Simulation summary

Task: estimate the harmonic transition-state theory on rev-vdW-DF2 result for the reaction RuCp(CO)* → Ru(CO)* + (Cp)* on Ru(0001) (remark: this method missed its lab check on barriers; close to its periodic image, so may depend on the cell's size; DFT didn't follow the whole path).
Answer: log10 of the forward rate constant in s⁻¹ (200 °C) 5.8, log10 of the forward rate constant in s⁻¹ (300 °C) 6.9, log10 of the forward rate constant in s⁻¹ (400 °C) 7.8 and log10 of the backward rate constant in s⁻¹ (300 °C, per site at unit coverages) 7.4

Q: What does harmonic transition-state theory on r2SCAN+rVV10//rev-vdW-DF2 give for the reaction CH3CH2CH2* → CH3CHCH2* + H* on Co(0001) (remark: the same calculation in rev-vdW-DF2 missed its lab check on barriers)?
A: The log10 of the forward rate constant in s⁻¹ (200 °C) is 12.3, the log10 of the forward rate constant in s⁻¹ (300 °C) is 12.4, the log10 of the forward rate constant in s⁻¹ (400 °C) is 12.5 and the log10 of the backward rate constant in s⁻¹ (300 °C, per site at unit coverages) is 8.4.